{"formula": "HfTi4Se10", "sg": "P-3m1", "case": "+0.75% biaxial strain in the (0001) plane", "xc": "PBE+D3(BJ)", "D(E) averaged from about 0.4 eV below to about 0.4 eV above EF [states/eV per atom]": 0.295, "E_strain [meV/atom]": 0.866, "mean in-plane stress (negative in compression) [GPa]": 1.016}
{"formula": "Ta4NbMoC2N4", "sg": "P3m1", "xc": "DFT (PBE)", "D(E) averaged from about 0.4 eV below to about 0.4 eV above EF [states/eV per atom]": 0.281}
{"formula": "NiAs-type CrTe", "case": "NM calculation", "xc": "DFT-LDA", "D(E) averaged from about 0.4 eV below to about 0.4 eV above EF [states/eV per atom]": 1.143}
{"formula": "MoWSn₂S₈", "sg": "Pmm2", "case": "+3% [100] uniaxial strain, lateral dimensions fixed", "xc": "r2SCAN+rVV10", "remark": "doubtful: a control may not isolate what it is meant to, or may not be quite as described", "D(E) averaged from about 0.4 eV below to about 0.4 eV above EF [states/eV per atom]": 0.283}
{"formula": "Hf₈C₅", "sg": "R3̄m", "case": "ε_biax = +2% in the (0001) plane", "xc": "DFT-LDA", "D(E) averaged from about 0.4 eV below to about 0.4 eV above EF [states/eV per atom]": 0.420}
{"formula": "CuAu-I-type PtMn", "xc": "PBE+rVV10L", "D(E) averaged from about 0.4 eV below to about 0.4 eV above EF [states/eV per atom]": 0.539, "highest spin magnetic moment among all atomic sites [μB]": 3.572, "measured": "ordered moment 4.3 μB (for Mn, atomically ordered)"}
{"formula": "ordered PtGe₀.₃₇₅Si₀.₆₂₅", "sg": "Pm", "xc": "DFT (PBEsol)", "D(E) averaged from about 0.4 eV below to about 0.4 eV above EF [states/eV per atom]": 0.279}
{"formula": "Li2FeTe2", "sg": "P-4m2", "case": "spins ferromagnetic", "xc": "DFT (PBE)", "D(E) averaged from about 0.4 eV below to about 0.4 eV above EF [states/eV per atom]": 0.697, "spin polarisation in the vicinity of the Fermi level [%]": -81.55, "highest spin magnetic moment among all atomic sites [μB]": 3.290}
{"formula": "Ti3W3Al2C4", "sg": "P3m1", "xc": "TPSS", "D(E) averaged from about 0.4 eV below to about 0.4 eV above EF [states/eV per atom]": 0.390}
{"formula": "PdSe₂", "sg": "Pa3̄", "case": "ε_biax = +4.5% in the (001) plane", "xc": "rVV10", "D(E) averaged from about 0.4 eV below to about 0.4 eV above EF [states/eV per atom]": 0.551, "E_strain [meV/atom]": 19.15, "mean in-plane stress (negative in compression) [GPa]": 3.521}
{"formula": "klockmannite CuSe", "sg": "P63/mmc", "case": "+2% uniaxial strain along [0001]", "xc": "DFT (PBEsol)", "D(E) averaged from about 0.4 eV below to about 0.4 eV above EF [states/eV per atom]": 0.324, "E_strain [meV/atom]": 2.979, "tension-positive uniaxial stress [GPa]": 2.480}
{"formula": "NbHf3O8", "sg": "P2/m", "case": "+3% uniaxial strain along [010]", "xc": "r2SCAN meta-GGA", "remark": "doubtful", "D(E) averaged from about 0.4 eV below to about 0.4 eV above EF [states/eV per atom]": 0.270, "E_strain [meV/atom]": 11.60}
{"formula": "MnSrCO₂", "sg": "Pmmm", "case": "[100] axis strained uniaxially by -1%", "xc": "DFT (PBE)", "D(E) averaged from about 0.4 eV below to about 0.4 eV above EF [states/eV per atom]": 0.332, "highest spin magnetic moment among all atomic sites [μB]": 1.688}
{"formula": "Ni₇Ge₂Si₂", "sg": "P3m1", "xc": "r2SCAN meta-GGA", "D(E) averaged from about 0.4 eV below to about 0.4 eV above EF [states/eV per atom]": 0.495}
{"formula": "Zr3WMo2N6", "sg": "P3m1", "case": "at 15 GPa", "xc": "r2SCAN meta-GGA", "D(E) averaged from about 0.4 eV below to about 0.4 eV above EF [states/eV per atom]": 0.401}
{"formula": "WV₄TaC₆", "sg": "P6̄", "case": "ε_biax = -0.8% in the (0001) plane", "xc": "DFT (PBE)", "D(E) averaged from about 0.4 eV below to about 0.4 eV above EF [states/eV per atom]": 0.845}
{"formula": "HfZrGe₂S₈", "sg": "Immm", "case": "cell parameters taken from ZrTiGe₂S₈", "xc": "DFT (PBEsol)", "D(E) averaged from about 0.4 eV below to about 0.4 eV above EF [states/eV per atom]": 0.208}
{"formula": "ordered Si₁.₅Ge₀.₅C", "sg": "Cm", "xc": "DFT-LDA", "D(E) averaged from about 0.4 eV below to about 0.4 eV above EF [states/eV per atom]": 0.132}
{"formula": "InB₅P₆", "sg": "Cm", "xc": "PBE+SOC", "D(E) averaged from about 0.4 eV below to about 0.4 eV above EF [states/eV per atom]": 0.098}
{"formula": "Ir6MoSi6", "sg": "P6/mmm", "xc": "revPBE", "D(E) averaged from about 0.4 eV below to about 0.4 eV above EF [states/eV per atom]": 0.444, "spin polarisation in the vicinity of the Fermi level [%]": 17.89, "highest spin magnetic moment among all atomic sites [μB]": 1.460}
{"formula": "ZnHgMg₂O₄", "sg": "P4mm", "case": "P4mm atomic arrangement with 29% mixed pairs", "xc": "DFT-LDA", "remark": "doubtful", "D(E) averaged from about 0.4 eV below to about 0.4 eV above EF [states/eV per atom]": 0.062}
{"formula": "ReMoW₂S₈", "sg": "P3m1", "case": "[112̄0] axis strained uniaxially by +1.2%", "xc": "GFN1-xTB (tight binding)", "D(E) averaged from about 0.4 eV below to about 0.4 eV above EF [states/eV per atom]": 0.263}
{"formula": "Ni₆PtIrSi₈", "sg": "Pm", "xc": "DFT-LDA", "D(E) averaged from about 0.4 eV below to about 0.4 eV above EF [states/eV per atom]": 0.278}
{"formula": "one-dimensional long-period superstructure PdCu3", "sg": "P4/mmm", "case": "at 1.5 GPa", "xc": "WC", "D(E) averaged from about 0.4 eV below to about 0.4 eV above EF [states/eV per atom]": 0.302}
{"formula": "Sn₇Si₅", "sg": "P3m1", "case": "+2.4% [112̄0] uniaxial strain, lateral dimensions fixed", "xc": "BLYP", "remark": "doubtful: the k-mesh, or the interpolation on it, may be too coarse", "D(E) averaged from about 0.4 eV below to about 0.4 eV above EF [states/eV per atom]": 0.171}
{"formula": "Fe₆TaSi₆", "sg": "P6/mmm", "xc": "DFT (PBE)", "remark": "not the ground state", "D(E) averaged from about 0.4 eV below to about 0.4 eV above EF [states/eV per atom]": 0.854, "spin polarisation in the vicinity of the Fermi level [%]": -46.25, "highest spin magnetic moment among all atomic sites [μB]": 1.242}
{"formula": "MoReS₄", "sg": "Pmma", "case": "P = 2 GPa", "xc": "r2SCAN meta-GGA", "D(E) averaged from about 0.4 eV below to about 0.4 eV above EF [states/eV per atom]": 0.388}
{"formula": "spinel Co₃S₄", "case": "ε_biax = +1.5% in the (110) plane", "xc": "r2SCAN meta-GGA", "D(E) averaged from about 0.4 eV below to about 0.4 eV above EF [states/eV per atom]": 0.670}
{"formula": "Al₇Zr₁₀", "sg": "P3̄1m", "xc": "BLYP", "D(E) averaged from about 0.4 eV below to about 0.4 eV above EF [states/eV per atom]": 1.002}
{"formula": "Si7C4Ge3", "sg": "Cm", "case": "+3% uniaxial strain along [001]", "xc": "PBE+D3", "D(E) averaged from about 0.4 eV below to about 0.4 eV above EF [states/eV per atom]": 0.139, "E_strain [meV/atom]": 6.558, "tension-positive uniaxial stress [GPa]": 5.196}
{"formula": "GaFe₃Zr₂", "sg": "P6₃/mmc", "xc": "DFT (PBEsol)", "D(E) averaged from about 0.4 eV below to about 0.4 eV above EF [states/eV per atom]": 0.728, "spin polarisation in the vicinity of the Fermi level [%]": 0.60, "highest spin magnetic moment among all atomic sites [μB]": 1.583}
{"formula": "Ti8C5", "sg": "R-3m", "case": "+1.5% uniaxial strain along [0001], other dimensions held", "xc": "RPBE", "D(E) averaged from about 0.4 eV below to about 0.4 eV above EF [states/eV per atom]": 0.515}